First-principles data

| Crystal | Symmetry | Case | Theory | Remark | Result |
|---|---|---|---|---|---|
| BaMgAu | - | (101) film, about 12 Å thick (on the ordered crystal's own axes), with Cu for the outermost Au | PBEsol | - | average distance from each atom to its closest neighbor 2.905 angstrom; thickness between the outermost atoms 10.61 angstrom; nearest-neighbour distance from a substitution site to the rest of the slab 2.550 angstrom |
| In3Ga2P2Sb3 | R3m | (11-20) surface, 4.3 Å film | r²SCAN+D4 | - | EA 3.67 eV |
| Rb2MgClBr3 | Immm, orthorhombic | - | PET-OMAD-S (machine-learned potential) | - | volume 31.7 A^3/atom |
| Zr3AlO | Cmcm, orthorhombic | Al(i)^0, 30 atoms per supercell, pure elements as reference | PET-MAD-S 1.6 (machine-learned potential) | - | defect formation enthalpy ΔH_f 3.20 eV |
| Ru3CoNi2 | Cm | - | TM | - | density of states within about 0.2 eV of the Fermi energy 1.051 states/eV per atom |
| Cu2Ge | P4/nmm, tetragonal | (100)-oriented surface, 9.2 Å thin film | r2SCAN | - | calculated bandgap energy 0.00 eV |
| PtPd8 | I4/mmm, tetragonal | O(i)^0, 27-atom host supercell | TASK | - | density of states within about 0.4 eV of the Fermi energy 1.422 states/eV per atom |
| CaLa2Te3 | P-3m1, trigonal | (10-10)-oriented surface, 7.8 Å thin film | r²SCAN+SOC | - | E_surf 1.00 J/m2 |
| pyrite-type GeN2 | Pa-3 | P substituting for N, 1 in 16 | DSH | - | calculated largest eigenvalue gap in the neighborhood of the Fermi level 3.045 eV; calculated energy gap between occupied and unoccupied states 3.045 eV |
| Pd3Au4Bi | I4/mmm | - | HISS | - | density of states within about 0.4 eV of the Fermi energy 0.304 states/eV per atom |
| Si4GeSn3 | Amm2, orthorhombic | V(Ge)^0, 32 atoms per supercell, pure elements as reference | HSE06 | doubtful: it includes the strain energy of another functional's geometry | defect formation enthalpy ΔH_f 1.91 eV |
| ZrRhAs | F-43m, cubic | (110)-oriented surface, 6.4 Å thin film | LDA | doubtful: it includes the strain energy of another functional's geometry | E_surf 2.02 J/m2 |
| HfSn3O8 | P2, monoclinic | - | MACE-MPA-0 (machine-learned potential) | - | excess enthalpy over a mechanical mixture of Pbcn SnO2 and Pbcn HfO2 19.41 meV atom⁻¹ |
| SrRuFeGe2 | I-4m2, tetragonal | V(Fe)^0, 25-atom host supercell | r2SCAN | - | average outward displacement of the defect's nearest neighbors -0.269 angstrom; largest displacement magnitude among host-lattice atoms 0.330 angstrom |
| Ti4BTe2 | I4/m, tetragonal | V(Te)^0, 28-atom host supercell | r2SCAN | doubtful: the average over energy may be far from the value at the Fermi level itself, and can even change the other way | density of states within about 0.4 eV of the Fermi energy 0.825 states/eV per atom |
| RuRhPtAl3 | Amm2, orthorhombic | V(Al)^0 (next to 6 Al, 2 Pt, 4 Rh and 2 Ru), 24-atom host supercell | r2SCAN | - | density of states within about 0.4 eV of the Fermi energy 0.215 states/eV per atom |
| CsGaSe2 | C2/c | In substituting for Ga, 1 in 8 | r2SCAN | - | calculated largest eigenvalue gap in the neighborhood of the Fermi level 2.918 eV; calculated energy gap between occupied and unoccupied states 2.918 eV |
| Ti8Nb | I4/mmm, tetragonal | (110)-oriented surface, 6.1 Å thin film | HSE06 | - | E_vac − E_F 3.92 eV |
| Mg2Cd2Se3Te | Cm, monoclinic | V(Se)^0 (next to 3 Cd and 1 Mg), 32 atoms per supercell, pure elements as reference | r2SCAN | - | defect formation enthalpy ΔH_f 3.32 eV |
| CrIrNi | - | (010)-oriented film, around 8 Å in thickness, indices relative to the ordered structure's axes, outermost Cr exchanged for W | r2SCAN | - | calculated bandgap energy 0.00 eV |
| AgSb3 | R-3m, rhombohedral | - | PBEsol | - | E_f 0.08 eV per atom |
| CrNi5 | P-62m | - | PBEsol | - | volume 10.4 A^3/atom |
| rubidium hexabromotellurate(IV) | I4/m, tetragonal | (101)-oriented surface, 18.6 Å thin film | PBEsol | - | E_surf 0.06 J/m2 |
| YbRhIn5 | P4/mmm, tetragonal | Ta(Yb), 1 of 4 replaced | HSE12s | doubtful | density of states within about 0.4 eV of the Fermi energy 0.256 states/eV per atom |